Calculated properties

crystal  space group  system  theory  remark  electron affinity [eV]
beta-NaFeO2-type zinc germanium nitride  -  (100) surface plane, 11.0 Å thick film  HSE06@PBE  -  4.2
Al$_{2}$GaP$_{3}$  Imm2  (010) surface plane, 17.4 Å thick film  GGA-PBEsol  -  4.5
HfLa$_{2}$BaO$_{6}$  -  (001) surface slab, approximately 9 Å thick, indexed in the unit cell of the ordered structure  GGA-PBE  -  1.1
GeSi$_{2}$N$_{4}$  P2$_{1}$/m  (010) surface plane, 7.4 Å thick film  GGA-PBEsol  -  4.9
ordered Cd$_{0.2}$Hg$_{0.8}$S  Imm2  (100) surface plane, 8.3 Å thick film  DFT-LDA  -  5.1
GaAl2As3  P3m1  (11-20) surface, 10.1 Å film  GGA-PBE  -  4.2
LaOBiTe$_{2}$  P4/nmm  (110) surface plane, 4.2 Å thick film  GGA-PBEsol  doubtful: the cells may differ in a second way, such as a distortion that only some of them made, so their differences needn't come from the stated change  4.1
(11-20) Pb3SSeTe surface  P3m1, trigonal  t_film = 8.9 Å  GGA-PBE  -  3.6
ordered CdSe$_{0.5}$Te$_{0.5}$  R3m  (11-20) surface plane, 8.9 Å thick film  GGA-PBEsol  -  4.2
ordered InSe$_{0.5}$S$_{0.5}$  P-3m1  nanosheet, 2-layer-thick film  r²SCAN+D4  -  4.4
indium monosulfide (InS)  P-6m2  nanosheet, 1L  DFT-LDA  -  4.8
ordered In$_{0.5}$Ga$_{0.5}$AlS$_{3}$  Cm  (010) surface plane, 5.5 Å thick film  GGA-PBEsol  -  4.2